Calculated properties

Calculations on GaAlNSb (Pmn21, no. 31) with vdW-DF3-opt2 yield a theoretical band-gap energy of 0.0 eV. Calculations on In2AlGaTeSe3 (Cm) with hybrid DFT (HSE06) yield a theoretical band-gap energy of 1.2 eV. Calculations on Sn2PbSi (R3m, no. 160) with hybrid DFT (HSE06) yield a theoretical band-gap energy of 0.0 eV. Calculations on Al2PSb (P-4m2, no. 115) (under biaxial strain of +1% in the (110) plane) with DFT-PBEsol yield a theoretical band-gap energy of 0.5 eV. Calculations on C15 NbCr2 (under uniaxial strain of +0.8% in the [001] direction) with MS-B86bl yield a theoretical band-gap energy of 0.0 eV. Calculations on Pb5SSe2Te2 (R3m) with DFT-PBEsol yield a theoretical band-gap energy of 0.3 eV. Calculations on B3 aluminium phosphide with hybrid DFT (HSE06) yield a theoretical band-gap energy of 2.3 eV. In experiments on it, the band gap is 2.45 eV (300 K). With PBE0, we obtain for SnPb2O4 (P1, no. 1) (under biaxial strain of +1.5% in the (001) plane) a theoretical band-gap energy of 3.5 eV. Calculations on CoCu5 (C2/m) with DFT (LDA) yield a theoretical band-gap energy of 0.0 eV. Calculations on HgZn4Te5 (I-4m2, no. 119) (+2.4% shear, axes [100] and [001]) with hybrid DFT (HSE06) yield a theoretical band-gap energy of 1.5 eV. With DD-r2SCANH, we obtain for RbAlC2O6 (R-3, no. 148) a theoretical band-gap energy of 9.3 eV. With HSE12s+SOC, we obtain for BaRhZn2 (R3m, no. 160) a theoretical band-gap energy of 0.0 eV. With hybrid DFT (HSE06), we obtain for FrCs3Br4 (Cmmm) (-2.25% biaxial strain in the (010) plane) a theoretical band-gap energy of 5.4 eV. Calculations on Ca2IrAgN (P4/mmm, no. 123) with hybrid DFT (HSE06) yield a theoretical band-gap energy of 0.0 eV. Calculations on Si (silicon) (Cmmm, no. 65) with hybrid DFT (HSE06) yield a theoretical band-gap energy of 0.0 eV. Measurements on Si (α) find a band gap of 1.1 eV. Calculations on Ta2WAl3 (R-3m) with DFT (r2SCAN) yield a theoretical band-gap energy of 0.0 eV. Calculations on LuCo2BGe (I4mm) with r2SCAN-L yield a theoretical band-gap energy of 0.0 eV. With hybrid DFT (HSE06), we obtain for GaAlN2 (R3m, no. 160) (under biaxial strain of -1% in the (10-10) plane) a theoretical band-gap energy of 4.0 eV. With HISS+SOC, we obtain for AgLaSn (P4/nmm, no. 129) a theoretical band-gap energy of 0.0 eV. With HISS, we obtain for ZrTiSi2 (P21/m, no. 11) a theoretical band-gap energy of 0.0 eV. Calculations on VRh (Pm-3m) with DFT-PBEsol yield a theoretical band-gap energy of 0.0 eV. With HSE12s, we obtain for BeCd3Se2Te2 (Pmm2, no. 25) (using the BeHg3Se2Te2 cell parameters) a theoretical band-gap energy of 1.5 eV. With DFT (r2SCAN), we obtain for K2CdBr2Cl2 (C2/m, no. 12) (under biaxial strain of -0.75% in the (001) plane) a theoretical band-gap energy of 3.9 eV. With DFT-PBEsol, we obtain for VO (R-3m) a theoretical band-gap energy of 0.0 eV.